When the etch step PF3(g) → F (on 2 Hf) + PF2 (on 1 Hf and 1 O), with the surface's Hf-O parted (PF3 breaking its P-F bond) on bare monoclinic HfO2(001) (1.06 nm² cell) is calculated with transition-state theory on RPBE//r2SCAN+rVV10 (remark: not checked against measurements; the surface is metastable, as it has a lower form), the log10 of the reaction rate per free site (s⁻¹) from the gas at 1 Torr and 600 °C is -1.2.
We ran TASK on substitutional C on an O site with added H near the amorphous HfO2/amorphous InGaZnO4 interface (3.1 Å into the amorphous InGaZnO4 from interface 1) (remark: one site in one model; the glass itself may hold the carrier; the passivant doesn't stay bonded at the defect; includes a wider rearrangement of the stack; its depth differs with its charge; the same calculation in HSE06 missed its lab check) and found that its thermodynamic charge-state transition energy (+3/-1) measured from the valence band top of amorphous InGaZnO4 is 2.16 eV.
When a Zn atom (neighbours O at 1.87, 1.92, 1.94 and 2.46 Å; nearest metal Ga at 2.82 Å; 2.81 Å from the defect) at interstitial H (charge +1; as a hydroxyl; nearest metals Ga at 2.3 Å, Ga at 2.5 Å, Ga at 2.5 Å, Ga at 2.7 Å and Zn at 2.8 Å) in amorphous ternary oxide containing gallium and zinc in a mole ratio of 2 to 1 is calculated with r2SCAN (remark: not checked against measurements; a learned potential made the glass; includes a lasting rearrangement of the glass; without the cell's charged background, about 0.2 eV higher per unit of positive charge; with the core hole its sign may differ), the initial-state Zn 1s binding energy relative to the average for zinc in the defect-free film is 0.76 eV and the change in the atom's initial-state Zn 1s binding energy on introducing the defect is 0.62 eV.
When a Ga atom (bonded to 5 O at 1.85 to 2.02 Å) in amorphous Ga-Zn oxide (Ga:Zn = 5:1) (defect-free, quenched sample 4) is calculated with r2SCAN (remark: such values missed their lab check; a learned potential made the glass; the sign means little, as η is near 1), the C_Q(⁷¹Ga) is 11.5 MHz and the asymmetry parameter η of the electric field gradient tensor is 0.90.
When an Al atom (in C2H6Al; bonded to 2 C, and to 2 Si and 2 Ti of the surface) of reacted AlHMe2 (split into C2H6Al (on Si and Ti) and H (on Si and Ti)) on bare C54-TiSi2(001) (coverage 0.64 per nm²) is calculated with r2SCAN on r2SCAN+rVV10 geometries (remark: the thin slab distorts; the surface is metastable, as it has a lower form; other products may be lower), the ground-state partial charge on Al from Bader analysis is 2.10 e, the Bader charge of Al with the core hole (hole charge included) is 1.04 e and the extra electrons in the adsorbate's Bader volumes with the core hole relative to the ground state (overestimate of charge transfer) is 1.73.
When a C atom (in C2H5; bonded to 3 H and C) of the adsorbed product of the step ZnEt2 → ZnEt* + Et* on Ni(111) (clean surface) (coverage 1.20 per nm²) is calculated with r2SCAN+rVV10 (remark: the product may have lower forms), the length of the shortest carbon–hydrogen bond is 1.09 angstrom, the longest C–H bond length is 1.10 angstrom, the d(C–C) is 1.54 angstrom and the height above the topmost non-hydrogen atom of the adsorbate-free surface is 2.8 angstrom.
We ran r2SCAN on an extra Ga atom in amorphous SiOₓ with x = 1.75 (Fermi level at mid-gap) (remark: not checked against measurements; the glass is a bond-switching model) and found that its ground-state charge state is 1 e.
When Al-site vanadium in aluminium antimonide (No. 216) is calculated with DD-RSH-CAM (remark: this method missed its lab check), the highest stable charge state is 0.00 e and the lowest stable net charge is -1 e.
When the aqueous-phase reaction of SiH3-OH with water that breaks the Si–O bond (3 further explicit waters, in pure water, an alternative to the lowest path found, direct path with no adduct) is calculated with DLPNO-CCSD(T)/CBS//B3LYP-D4 plus ωB97M-V/SMD solvation (remark: this method missed its lab check), the Gibbs energy of activation at 25 °C taken as the largest increase from the reactants or any preceding minimum is 108.4 kJ mol⁻¹.
When the V_Ti–C complex in pentatitanium trisilicide (No. 193) (the lowest of the inequivalent Ti sites, C next to 5 Ti, including the vacancy's formation, C taken from diamond, removed Ti referred to the pure element) is calculated with r2SCAN (remark: not checked against measurements; a site further from the vacancy may bind it more), the E_sol (no ZPE) is 2.35 eV.
When Ni_Al at the (110) APB in rhodium aluminide (No. 221) (with a shift of 1/2[1-11], after sliding sideways from the ideal structure) is calculated with RPBE on r2SCAN geometries (remark: not checked against measurements; this method finds another magnetic state), the segregation energy at the site closest to the fault plane (negative = bound) is 0.417 eV and the ΔE_seg (most favorable site near the fault, negative = segregation favored) is 0.281 eV.
We ran rev-vdW-DF2 on an ordered monolayer of the phosphonic acid C8H19O3P (R-PO(OH)2 → RPO3H* + ½ H2, R = octyl) on theta-TaN(0001) terminated by Ta (3.36 molecules per nm², 1 per cell) (remark: a packing that reacted further is lower, so the layer may not last) and found that its number of tail bonds in the gauche conformation is 0 per cell, its mean number of surface anchoring bonds is 3 per molecule and its mean bond length between adsorbate O and surface Ta is 2.27 angstrom.